When LaAu₂GaSi in P4/nmm is calculated with GGA-PBEsol, the near-Fermi-level density of states (DOS, window half-width ≈ 0.4 eV) is 0.370 states/eV per atom.

When SrIn₂P₂(11-20) in R-3m (6.1 Å thin film) is calculated with HSE, the calculated band gap is 0.31 eV.

We ran HSE on a substitutional Ru impurity at the Fe site (RuFe) in Co₂FeAl in Fm-3m (1-in-8 replacement) and found that its near-Fermi-level density of states (DOS, window half-width ≈ 0.4 eV) is 0.390 states/eV per atom, its spin polarisation in the vicinity of the Fermi level is -33.38 %, its M_tot per cell is 40.14 μ_B and its largest on-site spin moment is 3.177 μ_B.

We ran SG4 on CsPbAs(010) in R3m (6.5 Å thin film) and found that its IP is 2.91 eV.

When Sb substituting for Ge (site 1 of 5) in SnSi6C2Ge5 in P1 (1 in 10) is calculated with HSE, the substitution energy E_sub is 1.02 eV.

We ran SCAN+rVV10 on TiCu₂(010) in Cmcm (4.5 Å thin film) and found that its near-Fermi-level density of states (DOS, window half-width ≈ 0.4 eV) is 0.674 states/eV per atom.

When Ba2Te2SeS3 in Amm2 is calculated with r²SCAN, the V/N is 29.4 A^3/atom.

When a substitutional Pt impurity at the Al site (PtAl) in Nb₂AlC MAX phase (1-in-8 replacement) is calculated with HSE (remark: doubtful), the substitution energy E_sub is 0.10 eV.

When a substitutional O impurity at the S site (OS) (site 3 of 3) in CaPS₃ in P2₁/c (1-in-24 replacement) is calculated with HSE, the calculated widest gap in the density of states around E_F is 4.297 eV and the calculated gap between the highest occupied and lowest unoccupied levels is 4.297 eV.

When BaMgAg(100) in P4/nmm (9.4 Å thin film) is calculated with HSE12s (remark: doubtful: it includes the strain energy of another functional's geometry), the γ_surf is 0.48 J m-2.

When LaPtPdIn(10-10) in P6₃mc (4.0 Å thin film) is calculated with HSE, the workfunction is 3.19 eV.

When post-perovskite MgSiO₃ is calculated with GGA-PBEsol, the cell parameter a is 2.693 angstrom, the b is 9.107 angstrom and the c-axis lattice parameter is 6.667 angstrom.

When a neutral missing In atom (VIn) (site 2 of 2) in TiPt₁₂In₃ in P4/mmm (pure-element reservoirs, 32-atom supercell) is calculated with MACE-MPA-0 (machine-learned potential), the E_f is 2.54 eV.

When a neutral native S interstitial (Sᵢ) in TaNbMo₂S₈ in Pmm2 (simulation box of 24 atoms) is calculated with rVV10, the largest displacement of a host atom is 1.779 angstrom.

We ran GGA-PBEsol on Rb₂CoF₆ in Fm-3m and found that its net magnetic moment μ is 0.11 μB per atom.

When Ga substituting for Al (site 2 of 3) in La2Ag3CuAl4 in P-4m2 (12.5% Ga) is calculated with GGA-PBEsol, the near-Fermi-level density of states (DOS, window half-width ≈ 0.4 eV) is 0.618 states/eV per atom.